Simulation summary

rhombohedral W4V3 [R-3m, rhombohedral] by SevenNet-0 (machine-learned potential) -> bulk elastic modulus 274 GPa
rhombohedral AlSCl [R3m, rhombohedral], uniaxially strained by +1.6% along [11-20] by HLE17 -> median of the optical transition energies 8.955 eV